Calculated properties

rev-vdW-DF2 predicts that the CCHCHCO/Mo(110) adsorption system has a shortest C–Mo bond length between adsorbate and surface of 2.01 angstrom, a shortest O–Mo bond length between adsorbate and surface of 2.13 angstrom, a maximum C-C bond length within the adsorbate of 1.44 angstrom, a d_C–H of the adsorbed species of 1.09 angstrom and a d_C–O of the adsorbed species of 1.38 angstrom.